Simulation summary

We ran HSE on LiNbIrAl (P-42m) (-0.8% biaxial strain in the (100) plane) and found that its calculated E$_{g}$ is 0.00 eV. We ran PBEsol+D3 on AgBC$_{4}$PN$_{3}$ (R3m) (under uniaxial strain of -2.4% in the [11$\bar{2}$0] direction) and found that its calculated E$_{g}$ is 3.85 eV. We ran sX-LDA on IrSi2 (Fm-3m) and found that its calculated E$_{g}$ is 0.00 eV. When Pd$_{10}$SeS$_{7}$ (P1) (under uniaxial strain of -2% in the [010] direction) is calculated with GGA-PBEsol, the calculated E$_{g}$ is 0.00 eV. When Fe$_{2}$Co$_{2}$Pd$_{4}$As$_{3}$P (Fmm2) is calculated with HSE, the calculated E$_{g}$ is 0.00 eV. When Rh4LiGaGe2 (P4/mmm) is calculated with GGA-PBEsol, the calculated E$_{g}$ is 0.00 eV. When VReFe$_{4}$ (F$\bar{4}$3m) (+2% (001) biaxial strain) is calculated with GGA-PBEsol, the calculated E$_{g}$ is 0.00 eV. We ran HSE on NbRuCo (P63/mmc) and found that its calculated E$_{g}$ is 0.00 eV. When CClN (Pmmn) (same cell size and shape as CBrN) is calculated with r²SCANh, the calculated E$_{g}$ is 7.24 eV. When wurtzite ZnS (P63mc) (+3% biaxial strain in the (11-20) plane) is calculated with r²SCAN, the calculated E$_{g}$ is 2.41 eV. Experiment gives unstrained ZnS (2H, P63mc) a band gap of 3.91 eV (2 K, gap at Gamma). We ran r²SCAN on Rb2K2Mg2SnSi (Amm2) (on the lattice of Rb2K2Cd2SnSi) and found that its calculated E$_{g}$ is 0.48 eV. When C$_{7}$H$_{3}$ClN$_{2}$O$_{2}$ (P$\bar{1}$) (+2.25% (001) biaxial strain) is calculated with HSE06+D3, the calculated E$_{g}$ is 3.87 eV. When AgCrTeF$_{2}$ (P4/mmm) (ferromagnetic alignment) is calculated with DFT-LDA, the calculated E$_{g}$ is 0.00 eV. We ran HSE03 on Pd$_{2}$Ni (I4/mmm) (spins antiparallel between neighbouring (110) planes) and found that its calculated E$_{g}$ is 0.00 eV. We ran GW (G0W0@PBE) on GaP (R-3m) and found that its calculated E$_{g}$ is 1.28 eV. Experiment gives GaP (sphalerite, F-43m) a band gap of 2.24 eV (298 K). We ran HSE on CoFeBi2O8 (Cmmm) (+0.75% biaxial strain in the (100) plane) and found that its calculated E$_{g}$ is 0.00 eV.